With r2SCAN+rVV10, we obtain for a vacuum-separated ZrO2 (101) slab containing 8 cation planes and constructed from the nonpolar orthorhombic structure (space group Pbcn) (Miller indices referred to a 5.0 × 5.6 × 5.2 Å cell, 2 H2O adsorbed per 41 Å² surface cell on each side) (remark: not checked against measurements; the Pbcn crystal isn't quite a minimum; it may have no barrier to the lower form; only metastable) a layer-averaged cation Bader charge (cation layer 1 from the surface, mean of top and bottom) of 2.66 e, a layer-averaged cation Bader charge (cation layer 2 from the surface, mean of top and bottom) of 2.70 e, a layer-averaged cation Bader charge (cation layer 3 from the surface, mean of top and bottom) of 2.68 e and a layer-averaged cation Bader charge (cation layer 4 from the surface, mean of top and bottom) of 2.68 e.
With RPBE//r2SCAN+rVV10, we obtain for the reaction HF(g) → HF(surface, split or whole) on restructured surface of fluorine-containing amorphous SiO2 following uptake of 2.8 HF per nm² (periodic surface cell, 1.45 nm² in area) (remark: not checked against measurements; a rebuilt layer, which a real surface needn't reach; one patch of a glass that a learned potential made) a mean differential reaction energy over the range from zero to this coverage of -0.51 eV and a ΔE_r averaged over the coverage interval starting at 1.4 nm⁻² and ending at this coverage of -0.28 eV.
With transition-state theory on rev-vdW-DF2//r2SCAN+rVV10, we obtain for the reaction HfCl4 → HfCl2* + Cl* + Cl* (in which further bonds part too) on bare Ta(110) (1.23 nm² cell, gas at 10 Pa) (remark: this method missed its lab check on sticking probabilities; a higher saddle may lie on the way; other bonds change too) a log₁₀ of the net reaction rate per surface site (s⁻¹) at 150 °C, side reactions ignored of 3.8, a log₁₀ of the net reaction rate per surface site (s⁻¹) at 250 °C, side reactions ignored of 3.3, a log₁₀ of the net reaction rate per surface site (s⁻¹) at 350 °C, side reactions ignored of 2.9 and a log₁₀ of the net reaction rate per surface site (s⁻¹) at 450 °C, side reactions ignored of 2.5.
With r2SCAN on r2SCAN+rVV10 geometries, we obtain for a C atom (bonded to 2 H, N and C; one of 2 alike) of intact adsorbed HNEt2 on bare CoSi2(111), ending in a Si-Co-Si trilayer (coverage 0.91 per nm²) a Bader effective charge of carbon in the ground state of 0.27 e, a Bader charge of C with the core hole (hole charge included) of -0.80 e and a Bader electron gain ΔN of the adsorbate in response to core ionization (overestimates the transferred charge) of 0.34.
Calculations on the Ru(20-21) surface (P63/mmc, #194) (vicinal, unreconstructed, terrace plane: (10-10), terrace termination: short d_12, edge termination: 2nd lowest PBEsol energy, min. CN: 6 (Ru)) with DFT-PBEsol (remark: not checked against measurements) yield a surface energy of 3.8 J m-2.
With ωB97M-V//ωB97X-D3(BJ), we obtain for ion-pair dissociation of gaseous Ga(NH3) into Ga⁻ and NH3⁺ by electron impact (remark: not checked against measurements; an atom's spin-orbit lowering may be too small) a thermochemical onset at 0 K of 10.26 eV.
With harmonic transition-state theory on rev-vdW-DF2, we obtain for AlClF_ad → AlCl_ad + F_ad on Al-terminated γ-TiAl (110) (remark: this method missed its lab check on barriers) a log10 of the forward rate constant in s⁻¹ at 200 °C of 7.2, a log10 of the forward rate constant in s⁻¹ at 300 °C of 8.2, a log10 of the forward rate constant in s⁻¹ at 400 °C of 8.9 and a lg(k_rev/s⁻¹) at 300 °C, site-normalised, unit coverages of 11.0.
Calculations on the aqueous cleavage of the Si-O bond of Si(OSiH3)2(CH3)-OSiH3 (a cluster model of a low-k organosilicate) by F⁻ (3 further explicit waters, etchant at 1 mol/L, associative path) with LC-ωPBE-D3(BJ)/SMD//B3LYP-D4 (remark: this method missed its lab check; the change with temperature is unreliable) yield a per-bond log10 TST rate (rate in s⁻¹) for 1 M etchant at T = 80 °C of -2.4.